First-principles data

With RPBE, we obtain for N diffusion along the coherent interface of Rh(111) with Ru(0001) (domain matching at 1:1 surface unit cells, 0° twist, Ru carrying strains of -0.6% and -0.6%) (remark: the same calculation in r2SCAN missed its lab check; an idealized interface) an activation energy for diffusion along [-101] (including any defect formation energy) of 1.11 eV, an activation energy for diffusion along [1-21] (including any defect formation energy) of 1.11 eV, a minimum activation energy over directions, referenced to bulk diffusion of -0.03 eV and an activation energy in the easiest direction minus the bulk value, plus the segregation energy of -0.16 eV.
With r²SCAN, we obtain for substitutional F on the O site in amorphous In-Zn-O (In:Zn = 1:2) (charge +1, as a fluoride ion, with F bonded to Zn at 2.05 Å, Zn at 2.09 Å, Zn at 2.16 Å, Zn at 2.34 Å) (remark: a learned potential made the glass) a harmonic wavenumber of the highest localised defect vibration (host immobilised) of 336 cm⁻¹ and a net Bader charge of that fluorine atom of -0.81 e.
Calculations on a Ga-site vacancy close to the Al2O3/In0.5Ga0.5As(001) interface (As-terminated substrate) (In0.5Ga0.5As side of interface 2, 8.4 Å in, lower (001) face of In0.5Ga0.5As with As termination against Al2O3, 4 As first neighbours) with TASK (remark: one site in one model; the same calculation in HSE06 missed its lab check) yield an effective correlation energy U_eff at charge state -2 of 0.42 eV.
With RPBE//rev-vdW-DF2, we obtain for cyclo[CCHCH2CHCCHCH2CH]_ads → cyclo[CCCH2CHCCHCH2CH]_ads + H_ads at the platinum (111) surface (remark: not checked against measurements) a surface reaction energy ΔE, each adsorbate in its own cell of 0.33 eV.